First-principles data

Calculations on hexagonal AlNiY (P-62m) with PET-OMATPES (a learned potential that was trained on r²SCAN), at its own relaxed structure and not DFT's yield an atomic volume of 18.0 A^3/atom.

Calculations on layered perovskite O4Sr2Ti with r²SCAN+D3 (remark: of the electrons alone, at long wavelengths) yield a refractive index of 2.13 and an optical anisotropy Δn of 0.0517.